Simulation summary

crystal, space group, theory, net moment [μB per atom]
HfLiMgPd, P4/nmm, r2SCAN, 0.00
ThRuGe2, P21/m, r2SCAN, 0.00
KO₃RbZr, C2/m, r²SCAN+rVV10, 0.00
As₅ReSiW₃, Cm, r2SCAN, 0.00
rhombohedral double perovskite Ba₂BiO₆Sb, -, r2SCAN, 0.00
Ba3Ta5N10, Cm, PBE, 0.00
AuCu₄O₁₀Sc₅, P6₃/mmc, HSE06, 0.00
γ-disodium molybdate, -, r2SCAN, 0.00
Cs2BeSiO4, F-43m, r2SCAN, 0.00
Te₅Zr₇, C2/m, r²SCAN+rVV10, 0.00
Pd3ThSe4, Pm-3n, r2SCAN, 0.00
LaAg3O6, C2/m, r²SCAN+rVV10, 0.00